Simulation summary

crystal; symmetry; case; theory; remark; computed band gap [eV]; experimental value
MgTiF₆ (magnesium hexafluorotitanate); C2/m; -; DD-RSH-CAM; -; 11.8; -
Sb₄Se₄Br₃Cl; Cm; -; HSE06+D3(BJ); -; 1.4; -
Ca₂AuCu; P4/mmm; -; HISS+SOC; -; 0.0; -
tetradymite-type Bi₂Te₂Se; -; +1.8% shear strain between [11-20] and [1-100]; r2SCAN+D3(BJ); -; 0.5; unstrained Bi2Te2Se (R-3m): band gap 0.29 eV (maximum of Bi2Te3-Bi2Se3 alloy series, near this composition)
Cd₂Hg₂SeS₂Te; Pm; -; r2SCAN meta-GGA; doubtful: the gap is so narrow that the bands may be crossed or inverted; 0.1; -
La3ScS4; Pm-3m; -; HSE06 hybrid DFT; -; 0.0; -
ordered Zr₁.₅Ti₀.₅Pd; Amm2; -; LAK; -; 0.0; -
SrSi (strontium monosilicide); R3̄m; on the lattice of SrAl; GGA-PBEsol; -; 0.0; -
Sr₅Mg; P6̄2m; on the lattice of Ca5Mg; mBEEF; -; 0.0; -
Au₃Ag₂Sn; R32; on the lattice of Au3In2Sn; TM; doubtful: it relaxed to a cell whose proportions differ from the given one's by over 8%; 0.0; -
MgScSi2; P4/mmm; -; MS-B86bl; -; 0.0; -
In₄NP₂As; P3m1; -; GGA-PBEsol; -; 0.0; -
Rb₃Cr₃SeS₅; Cm; -; HSE06 hybrid DFT; -; 2.3; -
Be₂Zn₃S₄Te; R3m; -; HISS; -; 2.8; -
HfTa₂Cu; P4/mmm; -; BEEF-vdW; -; 0.0; -
ZrTaSeTe3; P3m1; -; vdW-DF3-opt2; -; 0.0; -
AlBN₂; P4̄m2; at 10 GPa; r2SCAN meta-GGA; -; 3.6; -
Y₂ScInN₄; P4mm; -1% biaxial strain in the (001) plane; HSE06 hybrid DFT; -; 1.4; -
K₂MgCdP₂; P4̄m2; -; r2SCANh; -; 1.9; -
BaCaCuAl; R3m; -; GGA-PBEsol; -; 0.0; -
Ca₃CdF₈; Pm3̄m; -; HSE06 hybrid DFT; -; 7.3; -
AuPSe₂; Pm; -; r2SCAN+D3(BJ); doubtful: the gap is so narrow that the bands may be crossed or inverted; 0.1; -
BaSrPd₂Al₄; Amm2; -; r2SCAN+SOC; -; 0.0; -
Li₂TaBiO₆; R3; +1% biaxial strain in the (0001) plane; HSE06 hybrid DFT; -; 3.0; -
AgHg2GaTe4; I-42m; on the lattice of AgCd2GaTe4; HSEsol+SOC; -; 0.2; -
Fr₂Rb₆Te₃Se; Fmm2; -; MN15-L; -; 1.0; -
TiMnRhGe; F4̄3m; -; DFT-LDA; doubtful: the gap is so narrow that the bands may be crossed or inverted; 0.1; -
In4AlP4Sb; R3m; on the lattice of In4AlAs4Sb; HSE06 hybrid DFT; -; 0.5; -
CaMg2Cd2; I4/mmm; -; HSE06 hybrid DFT; -; 0.0; -
NaAgAl2S4; I-4; -; HISS; -; 4.2; -
MgSbO2F; P21/m; -; r2SCANh; -; 4.4; -
InAl2SbAs2; P3m1; -; DFT-LDA; -; 0.4; -